{"formula": "Ti3Co5", "sg": "Cmmm", "xc": "DFT-LDA", "density of states within about 0.2 eV of the Fermi energy [states/eV per atom]": 0.729, "largest atomic spin magnetic moment [Bohr magnetons]": 0.000}